{"formula": "hydroxylated α-Al2O3(0001), with 15.3 bridging OH per nm²", "case": "C atom (in C4FeO4; bonded to O and Fe; C-O 1.15 Å, C-Fe 1.79 Å; one of 2 alike) of the adsorbed product of the step Fe(CO)5 → Fe(CO)4* + CO, coverage 0.73 per nm²", "xc": "PBEsol ΔSCF on r2SCAN+rVV10 geometries", "remark": "its lab check passed, but had no case like this; the product may have lower forms; less sure, as electrons probably drifted into a level that the hole pulls down", "core-level C 1s binding energy (from the vacuum level of the adsorbate-free surface, calibrated to one measured line) [eV]": 291.76}
{"formula": "clean (001)-oriented monoclinic HfO2 surface", "case": "C atom (in C6H15O3Si; bonded to 2 H, O and C; C-O 1.49 Å, C-C 1.50 Å) of reacted Si(OEt)4 (split into C6H15O3Si (on Hf and O) and C2H5O (on Hf)), surface coverage 0.95 nm⁻²", "xc": "PBEsol ΔSCF on r2SCAN+rVV10 geometries", "remark": "its lab check passed, but had no case like this; the surface is metastable, as it has a lower form; other products may be lower", "core-level C 1s binding energy (from the vacuum level of the adsorbate-free surface, calibrated to one measured line) [eV]": 292.82}
{"formula": "SiO2(101) (α-cristobalite) with 4.9 Si-H per nm²", "case": "C atom (in C5H9O2; bonded to 3 H and C; one of 2 alike) of reacted acetylacetone (enol) (turned into C5H9O2 (with H from the slab, on Si)), surface coverage 0.61 nm⁻²", "xc": "PBEsol ΔSCF on r2SCAN+rVV10 geometries", "remark": "its lab check passed, but had no case like this; other products may be lower", "core-level C 1s binding energy (from the vacuum level of the adsorbate-free surface, calibrated to one measured line) [eV]": 290.00}
{"formula": "pristine (10-10) facet of β-phase Si3N4", "case": "C atom (in CH3; bonded to 3 H, and to Si of the surface; one of 2 alike) of reacted InMe3 (split into CH3In (on N) and 2 × CH3 (on Si)), surface coverage 0.76 nm⁻²", "xc": "HSE06 ΔSCF on r2SCAN+rVV10 geometries", "remark": "its lab check passed, but had no case like this; other products may be lower", "core-level C 1s binding energy (from the vacuum level of the adsorbate-free surface, calibrated to one measured line) [eV]": 290.39}